[rVV10] C5H2BrI2N (space group P2_1/c): unit-cell parameter a = 6.890 Å, b = 12.14 Å, unit-cell parameter c = 11.71 Å, mass per unit volume = 3.435 g cm⁻³, avg. NN distance rNN = 1.461 Å, ∠(a, c) of the conventional cell = 126.0 degrees
[rev-vdW-DF2] Sn2WMoS8 (space group P3m1), -0.5% [1-100] uniaxial strain: unit-cell parameter a = 3.372 Å, shortest Mo–neighbor distance in the first coordination shell = 2.459 Å, maximum first-shell Mo–neighbour separation r_max = 2.467 Å
[DFT-r2SCAN] CsIrF6 (space group R-3m), +0.75% [0001] uniaxial strain: unit-cell parameter a = 7.975 Å, unit-cell parameter c = 7.991 Å, mass per unit volume = 4.970 g cm⁻³, avg. NN distance rNN = 2.049 Å, shortest Ir–neighbor distance in the first coordination shell = 1.903 Å, maximum first-shell Ir–neighbour separation r_max = 1.903 Å
[DFT-r2SCAN] In3Ga4Sb4As3 (space group R3m), +2.4% (0001) biaxial strain: unit-cell parameter a = 4.436 Å, unit-cell parameter c = 73.65 Å, mass per unit volume = 5.300 g cm⁻³, avg. NN distance rNN = 2.621 Å, shortest In–neighbor distance in the first coordination shell = 2.637 Å, maximum first-shell In–neighbour separation r_max = 2.832 Å
[DFT-HSE06] Ba2LuBiO6 (space group R-3): unit-cell parameter a = 6.036 Å, unit-cell parameter c = 14.71 Å, mass per unit volume = 8.100 g cm⁻³, avg. NN distance rNN = 2.237 Å, minimum distance from Bi to any other atom = 2.088 Å
[r2SCAN+D3(BJ)] TiMoS4 (space group P-6m2), -1% (0001) biaxial strain: unit-cell parameter a = 3.211 Å, unit-cell parameter c = 12.18 Å, mass per unit volume = 4.153 g cm⁻³, avg. NN distance rNN = 2.404 Å, shortest Mo–neighbor distance in the first coordination shell = 2.409 Å, maximum first-shell Mo–neighbour separation r_max = 2.409 Å
[DFT-r2SCAN] Na3Mn2BiO6 (space group C2), +0.75% (001) biaxial strain: unit-cell parameter a = 5.840 Å, b = 9.399 Å, unit-cell parameter c = 5.816 Å, mass per unit volume = 5.431 g cm⁻³, avg. NN distance rNN = 2.069 Å, shortest O–neighbor distance in the first coordination shell = 1.934 Å
[HSE06+D3] C4H16B5NO11 (space group P1), -0.75% (001) biaxial strain: unit-cell parameter a = 8.829 Å, b = 9.296 Å, unit-cell parameter c = 9.736 Å, mass per unit volume = 1.521 g cm⁻³, avg. NN distance rNN = 1.150 Å, shortest B–neighbor distance in the first coordination shell = 1.347 Å
[DFT-r2SCAN] Ti3TaCo4Al4 (space group Pmm2), -0.5% (001) biaxial strain: unit-cell parameter a = 3.649 Å, b = 3.709 Å, unit-cell parameter c = 12.03 Å, mass per unit volume = 6.815 g cm⁻³, avg. NN distance rNN = 2.603 Å, shortest Ta–neighbor distance in the first coordination shell = 2.603 Å
[DFT-PBEsol] TbPtC2 (space group Amm2), -1% uniaxial strain along [100]: unit-cell parameter a = 3.557 Å, b = 4.702 Å, unit-cell parameter c = 6.431 Å, mass per unit volume = 11.67 g cm⁻³, avg. NN distance rNN = 1.881 Å, shortest C–neighbor distance in the first coordination shell = 1.374 Å
[HSE06+D3] Ca2Al2Te5 (space group P-3m1), -0.8% (0001) biaxial strain: unit-cell parameter a = 4.294 Å, unit-cell parameter c = 18.39 Å, mass per unit volume = 4.367 g cm⁻³, avg. NN distance rNN = 2.745 Å, shortest Te–neighbor distance in the first coordination shell = 2.498 Å, maximum first-shell Te–neighbour separation r_max = 3.126 Å
[DFT-PBEsol] YPt2Ge2 (space group P4/nmm): unit-cell parameter a = 4.219 Å, unit-cell parameter c = 10.18 Å, mass per unit volume = 11.44 g cm⁻³, avg. NN distance rNN = 2.602 Å, shortest Y–neighbor distance in the first coordination shell = 3.201 Å, maximum first-shell Y–neighbour separation r_max = 3.322 Å
[DFT-r2SCAN] A15 V3Ir (space group Pm-3n): unit-cell parameter a = 4.762 Å, mass per unit volume = 10.61 g cm⁻³, avg. NN distance rNN = 2.451 Å, shortest Ir–neighbor distance in the first coordination shell = 2.662 Å, maximum first-shell Ir–neighbour separation r_max = 2.662 Å [experiment: a = 4.785 Å (Cr3Si type)]
[DFT-HSE06] Pb5SnS5Se (space group Pm), -2% [100] uniaxial strain: unit-cell parameter a = 7.212 Å, b = 4.236 Å, unit-cell parameter c = 10.51 Å, mass per unit volume = 7.213 g cm⁻³, avg. NN distance rNN = 2.857 Å, shortest Se–neighbor distance in the first coordination shell = 3.025 Å
[DFT-r2SCAN] La3Cu (space group Pnma): unit-cell parameter a = 7.146 Å, b = 10.48 Å, unit-cell parameter c = 6.722 Å, mass per unit volume = 6.334 g cm⁻³, avg. NN distance rNN = 2.984 Å, shortest Cu–neighbor distance in the first coordination shell = 2.971 Å
[DFT-r2SCAN] NbCrN (space group P4/nmm), -0.5% [110] uniaxial strain: unit-cell parameter a = 3.000 Å, unit-cell parameter c = 7.368 Å, mass per unit volume = 7.961 g cm⁻³, avg. NN distance rNN = 2.079 Å, shortest Nb–neighbor distance in the first coordination shell = 2.137 Å, maximum first-shell Nb–neighbour separation r_max = 2.330 Å [experiment: unstrained NbCrN (Z-phase, P4/nmm): a = 3.037, c = 7.391 Å]